Simulation summary

BeCu<sub>2</sub>GeSe<sub>4</sub> [I-42m, tetragonal] by r2SCAN+rVV10 => ρ<sub>calc</sub> 5.43 g/cm3, energy relative to competing phases 35 meV/atom, cohesion energy 3.80 eV atom⁻¹
CuMgInTe3 [P-4] by r²SCAN => ρ<sub>calc</sub> 5.15 g/cm3, energy relative to competing phases 16 meV/atom, cohesion energy 3.05 eV atom⁻¹
CdGe<sub>15</sub>Si<sub>16</sub>S<sub>48</sub> [P1, triclinic] by r2SCAN+D4 => ρ<sub>calc</sub> 2.84 g/cm3, energy relative to competing phases 30 meV/atom
PdCa<sub>17</sub>Ba<sub>9</sub>O<sub>27</sub> [Cm, monoclinic], spin polarization neglected by r2SCAN0 => ρ<sub>calc</sub> 4.79 g/cm3
HgAgSr [Pnma, orthorhombic] by r²SCAN => ρ<sub>calc</sub> 8.13 g/cm3, energy relative to competing phases -6 meV/atom, cohesion energy 2.14 eV atom⁻¹, DOS at the Fermi level 0.61 per eV per atom
IrFeTi<sub>2</sub>Sb<sub>2</sub> [I-42d, tetragonal] by r²SCAN => ρ<sub>calc</sub> 8.77 g/cm3, energy relative to competing phases 28 meV/atom, cohesion energy 5.00 eV atom⁻¹, DOS at the Fermi level 0.36 per eV per atom
Ti<sub>2</sub>Zr<sub>3</sub>Pb<sub>5</sub>O<sub>15</sub> [Cm, monoclinic] by r²SCAN => ρ<sub>calc</sub> 7.89 g/cm3, energy relative to competing phases 33 meV/atom, cohesion energy 5.96 eV atom⁻¹
Bi2Ir2O7 [Fd-3m] by r²SCAN => ρ<sub>calc</sub> 11.01 g/cm3, energy relative to competing phases -9 meV/atom, cohesion energy 4.63 eV atom⁻¹, DOS at the Fermi level 0.37 per eV per atom
ordered W<sub>0.6875</sub>Mo<sub>0.3125</sub> [Pm, monoclinic] by r²SCAN => ρ<sub>calc</sub> 16.40 g/cm3, energy relative to competing phases 5 meV/atom, cohesion energy 7.24 eV atom⁻¹, DOS at the Fermi level 0.43 per eV per atom
Sc3SbTe3 [I4132] by r2SCAN+rVV10 => ρ<sub>calc</sub> 5.32 g/cm3, energy relative to competing phases 8 meV/atom, cohesion energy 4.60 eV atom⁻¹, DOS at the Fermi level 0.06 per eV per atom
AlInZnO<sub>4</sub> [Cmcm, orthorhombic] by r²SCAN => ρ<sub>calc</sub> 5.59 g/cm3, energy relative to competing phases 92 meV/atom, cohesion energy 4.94 eV atom⁻¹
Sn<sub>4</sub>Rh [I4<sub>1</sub>/acd, tetragonal] by r²SCAN => ρ<sub>calc</sub> 8.24 g/cm3, energy relative to competing phases 35 meV/atom, cohesion energy 3.86 eV atom⁻¹, DOS at the Fermi level 0.35 per eV per atom